Calculated properties

| compound | system | method | remark | electron impact energy at maximum σ_ion [eV] |
|---|---|---|---|---|
| gaseous CF3CF=CH2 | name: 2,3,3,3-tetrafluoropropene | binary-encounter-Bethe (BEB) theory on Hartree-Fock orbitals with an ωB97M-V threshold | not checked against measurements | 111 |
| gaseous H2CN | name: methaniminyl radical | binary-encounter-Bethe (BEB) theory on Hartree-Fock orbitals with an ωB97M-V threshold | not checked against measurements | 82 |
| gaseous Hdmamp | name: 1-dimethylamino-2-methyl-2-propanol | binary-encounter-Bethe (BEB) theory on Hartree-Fock orbitals with an ωB97M-V threshold | not checked against measurements | 80 |
| gaseous GeOCl2 | name: dichlorooxogermanium | binary-encounter-Bethe (BEB) theory on Hartree-Fock orbitals with an ωB97M-V threshold | not checked against measurements | 77 |
| gaseous c-C5H10 | name: cyclopentane | binary-encounter-Bethe (BEB) theory on Hartree-Fock orbitals with an ωB97M-V threshold | not checked against measurements | 75 |
| gaseous tBu | name: tert-butyl radical | binary-encounter-Bethe (BEB) theory on Hartree-Fock orbitals with an ωB97M-V threshold | not checked against measurements | 74 |
| gaseous nPrSH | name: 1-propanethiol | binary-encounter-Bethe (BEB) theory on Hartree-Fock orbitals with an ωB97M-V threshold | not checked against measurements | 70 |
| gaseous NiPr2 | name: diisopropylaminyl radical | binary-encounter-Bethe (BEB) theory on Hartree-Fock orbitals with an ωB97M-V threshold | not checked against measurements | 78 |
| gaseous SnH2Cl | name: chlorodihydridotin | binary-encounter-Bethe (BEB) theory on Hartree-Fock orbitals with an ωB97M-V threshold | not checked against measurements | 60 |
| gaseous SiN | name: silicon mononitride | binary-encounter-Bethe (BEB) theory on Hartree-Fock orbitals with an ωB97M-V threshold | not checked against measurements | 66 |
| gaseous Htfac | name: trifluoroacetylacetone (enol) | binary-encounter-Bethe (BEB) theory on Hartree-Fock orbitals with an ωB97M-V threshold | not checked against measurements | 100 |
| gaseous CF3SF5 | name: trifluoromethylsulfur pentafluoride | binary-encounter-Bethe (BEB) theory on Hartree-Fock orbitals with an ωB97M-V threshold | not checked against measurements; its ionization threshold is unsure | 130 |
| gaseous C2HCl3 | name: trichloroethylene | binary-encounter-Bethe (BEB) theory on Hartree-Fock orbitals with an ωB97M-V threshold | not checked against measurements | 74 |
| gaseous c-C5HF7 | name: 1,3,3,4,4,5,5-heptafluorocyclopentene | binary-encounter-Bethe (BEB) theory on Hartree-Fock orbitals with an ωB97M-V threshold | not checked against measurements | 118 |
| gaseous HNiPr2 | name: diisopropylamine | binary-encounter-Bethe (BEB) theory on Hartree-Fock orbitals with an ωB97M-V threshold | not checked against measurements | 76 |
| gaseous pyridazine | - | binary-encounter-Bethe (BEB) theory on Hartree-Fock orbitals with an ωB97M-V threshold | not checked against measurements | 80 |
| gaseous N2F4 | name: tetrafluorohydrazine | binary-encounter-Bethe (BEB) theory on Hartree-Fock orbitals with an ωB97M-V threshold | not checked against measurements | 124 |
| gaseous SiMe2(OSiMe3)2 | name: octamethyltrisiloxane | binary-encounter-Bethe (BEB) theory on Hartree-Fock orbitals with an ωB97M-V threshold | not checked against measurements | 76 |
| gaseous S2F10 | name: disulfur decafluoride | binary-encounter-Bethe (BEB) theory on Hartree-Fock orbitals with an ωB97M-V threshold | not checked against measurements; its ionization threshold is unsure | 130 |
| gaseous c-C4HF7 | name: heptafluorocyclobutane | binary-encounter-Bethe (BEB) theory on Hartree-Fock orbitals with an ωB97M-V threshold | not checked against measurements; its ionization threshold is unsure | 122 |
| gaseous phenol | - | binary-encounter-Bethe (BEB) theory on Hartree-Fock orbitals with an ωB97M-V threshold | not checked against measurements | 78 |
| gaseous SiH2Cl | name: chlorosilyl radical | binary-encounter-Bethe (BEB) theory on Hartree-Fock orbitals with an ωB97M-V threshold | not checked against measurements | 63 |
| gaseous GeFCl2 | name: dichlorofluorogermyl radical | binary-encounter-Bethe (BEB) theory on Hartree-Fock orbitals with an ωB97M-V threshold | not checked against measurements | 77 |
| gaseous Ge(O)H2 | name: dihydridooxogermanium | binary-encounter-Bethe (BEB) theory on Hartree-Fock orbitals with an ωB97M-V threshold | not checked against measurements | 72 |